Simulation summary

YBS₃O₁₂ (space group C2/c), self-trapped hole (STH) by DFT-r2SCAN => polaron self-trapping energy 1.09 eV, height of the level above the top of the valence band 2.68 eV, lattice deformation energy 1.59 eV
Ba₄Sb₆O₁₉ (space group I23), C-on-O substitution, 24f lattice site located at 0.02, 0.29, 0.66 by DFT-HSE06 => transition level ε(+4/+2) measured from the VBM 0.20 eV, transition level ε(+4/+2) measured down from the CBM 2.58 eV, transition level ε(+2/+1) measured from the VBM 1.67 eV, transition level ε(+2/+1) measured down from the CBM 1.11 eV
BaTe2 (space group I4/mcm), Te vacancy, in the growth that favours it most by r2SCAN+rVV10 with HSE06 band edges => defect formation energy of the 0 charge state for E_F at the valence band edge 0.91 eV, defect formation energy of the -1 charge state for E_F at the valence band edge 1.99 eV
Co₂MnAl (space group Fm3̄m), (110) surface, outermost layer Co₂MnAl, subsurface Co₂MnAl by DFT-r2SCAN => μ_loc (topmost Co atoms) 1.52 μB, μ_loc (topmost Mn atoms) 3.41 μB
Ag₃Cu₃P₂S₈ (space group P1), Sr-on-Ag substitution, 1a site (0, 0, 0), most favorable growth conditions for the defect by r2SCAN with HSE06 band edges (remark: further charges may be stable) => defect formation energy of the +1 charge state for E_F at the valence band edge 0.56 eV, defect formation energy of the -1 charge state for E_F at the valence band edge 4.04 eV
Ta6S (space group C2/c), neutral Ta vacancy, site 8f at 0.06 0.34 0.59, Ta-rich by DFT-r2SCAN => defect formation enthalpy ΔH_f 2.97 eV
CsMn₂V₂O₇Cl (space group Pma2), (001) surface, outermost layer Mn, subsurface Cl, from the bulk band edges by r2SCAN+U => EA 3.01 eV
ZnₓCu₁₋ₓWO₄ (x = 0.25) (space group P2/c), random solid solution by DFT-r2SCAN (remark: The cell didn't keep the structure that is given, since it was strained by 6%, so its values are those of a distorted form) => formation energy per atom -1.88 eV atom⁻¹
Sr2Au3InGe4 (space group P-4m2), (001) surface, ending in half a plane of AuIn over Ge by DFT-r2SCAN => isotropic surface stress f (tensile positive) -0.3 N/m
NiPdO₃ (space group R3̄), (011̄2) surface, outermost layer 2 O, subsurface Ni, from the bulk band edges by DFT-HSE06 => ionisation energy 7.22 eV
Ga3AlSb4 (space group P-43m), Al vacancy, in the growth that favours it most by r2SCAN+rVV10 with HSE06 band edges (remark: further charges may be stable) => formation energy for E_F in the middle of the band gap 1.82 eV
Y₂Pd₂Cu₁₅ (space group R3̄m), neutral Pd-site vacancy, Pd-rich conditions by DFT-r2SCAN => defect formation enthalpy ΔH_f 1.42 eV
Ca₂Rh₅B₄ (space group Fmmm), neutral Ca-site vacancy, Ca-rich conditions by DFT-r2SCAN => formation energy before geometry optimization 3.93 eV, Δμ_tot 0.0 μB
Ti₃Bi₂ (space group R3̄m), (101̄1) surface, outermost layer Bi, subsurface Ti by DFT-r2SCAN => μ_loc (topmost Ti atoms) 0.22 μB
MgMo₂Si₂ (space group P4/mbm), (110) surface, outermost layer 2 Mg, subsurface Mo by DFT-r2SCAN => E_vac − E_F 3.72 eV
hexagonal La2O3 (space group P-3m1), Si on La's site next to interstitial O by DFT-HSE06 (remark: the host may rearrange around Si_La–O_i(-3)) => transition level ε(-1/-3) measured from the VBM 4.89 eV, transition level ε(-1/-3) measured down from the CBM 0.42 eV
Mg₃BN₃ (space group P4/mmm), Mg-site vacancy, 2h position, fractional coordinates 0.5, 0.5, 0.26 by DFT-HSE06 (remark: further charges may be stable) => transition level ε(-1/-2) measured from the VBM 0.75 eV, transition level ε(-1/-2) measured down from the CBM 0.51 eV
AgCdInSe₃ (space group Cm), N-on-Se substitution, Wyck. 2a, frac. coords. 0.17 0 0.9 by DFT-HSE06 => transition level ε(0/-1) measured from the VBM 0.04 eV, transition level ε(0/-1) measured down from the CBM 0.70 eV
PbₓLa₁₋ₓSe (x = 0.733) (space group Fm3̄m), random solid solution by r2SCAN+rVV10 (remark: The cell didn't keep the structure that is given, since its atoms moved up to 0.9 Å from their sites and it was strained by 5%, so its values are those of a distorted form) => formation energy per atom -1.08 eV atom⁻¹
Si-I, Zn–Bi complex (Zn_Si–Bi_Si) by DFT-r2SCAN => lowest obtained energy ΔE_min at 3.85 Å defect spacing and charge -1, measured from the closest-pair configuration 0.63 eV, lowest obtained energy ΔE_min at 4.52 Å defect spacing and charge -1, measured from the closest-pair configuration 0.69 eV, lowest obtained energy ΔE_min at 5.45 Å defect spacing and charge -1, measured from the closest-pair configuration 0.80 eV
monoclinic HfO₂ (space group P2₁/c), Li–Ca complex (Liᵢ–Ca_Hf) by DFT-r2SCAN (remark: at or just beyond a band edge in HSE06) => transition level ε(-1/-2) measured from the VBM 4.90 eV
HgIn4Te3 (space group Pmn21), (010) surface, ending in In2Te2 over Te by r2SCAN+rVV10 => E_vac − E_F 4.48 eV
Zn3SeS2 (space group Cc), Zn vacancy, site 4a at 0.02 0.24 0.5 by r2SCAN with HSE06 band edges => luminescence band width at 300 K for capture of an electron by the defect with charge -1 0.38 eV
orthorhombic perovskite CaZrO₃, Al-on-Zr substitution, at the chemical potential limit most favorable to the defect by r2SCAN with HSE06 band edges (remark: further charges may be stable) => formation energy for E_F in the middle of the band gap 0.28 eV
MgCo2Si (space group P4/mmm), (001) surface, ending in Mg over Co and, on the other side, ending in Co over Si by DFT-r2SCAN => average surface energy 1.79 J/m^2, average of the principal surface stresses (mean of both faces, tension positive) 1.7 N/m
Y2Cu2In (space group P4/mbm), (110) surface, ending in Y over 2 In and, on the other side, ending in Cu over Y2Cu2 by DFT-r2SCAN => average surface energy 1.33 J/m^2, average of the principal surface stresses (mean of both faces, tension positive) 1.0 N/m
Cu₂HgO₄ (space group I4₁/a) by r2SCAN with HSE06 band edges => p-type doping limit above the VBM 0.09 eV, depth of the n-type pinning level below E_C -0.98 eV
BaAgScSe₃ (space group P2₁/m), Ba-site vacancy by r2SCAN+rVV10 with HSE06 band edges => transition level ε(0/-1) measured from the VBM 0.03 eV, transition level ε(0/-1) measured down from the CBM 1.39 eV, transition level ε(-1/-2) measured from the VBM 0.11 eV, transition level ε(-1/-2) measured down from the CBM 1.30 eV
sapphire (Al₂O₃), Zr–Zr complex (Zr_Al–Zr_Al) by DFT-HSE06 => complex binding energy for Zr_Al⁺¹ + Zr_Al⁺¹ -> (Zr_Al-Zr_Al)⁺² (energy cost of separating the pair) -0.31 eV, complex binding energy for Zr_Al⁰ + Zr_Al⁺¹ -> (Zr_Al-Zr_Al)⁺¹ (energy cost of separating the pair) 0.91 eV, complex binding energy for Zr_Al⁰ + Zr_Al⁰ -> (Zr_Al-Zr_Al)⁰ (energy cost of separating the pair) 1.50 eV, complex binding energy for Zr_Al⁻¹ + Zr_Al⁰ -> (Zr_Al-Zr_Al)⁻¹ (energy cost of separating the pair) 2.29 eV, complex binding energy for Zr_Al⁻¹ + Zr_Al⁻¹ -> (Zr_Al-Zr_Al)⁻² (energy cost of separating the pair) 1.93 eV
Ba₃Al₂P₄ (space group Pnma), (011) surface, outermost layer Ba, subsurface AlP, from the bulk band edges by r2SCAN+rVV10 => EA 2.20 eV
trirutile Bi₂MgO₆, Mg-on-Bi antisite by DFT-HSE06 (remark: further charges may be stable) => transition level ε(-1/-2) measured from the VBM 0.27 eV, transition level ε(-1/-2) measured down from the CBM 0.77 eV
CsAg₅Te₃ (space group P4₂/mnm), Sr-on-Ag substitution, 4g (0.18, 0.82, 0), in the defect's most favourable growth limit by r2SCAN+rVV10 with HSE06 band edges => formation energy for E_F in the middle of the band gap 1.39 eV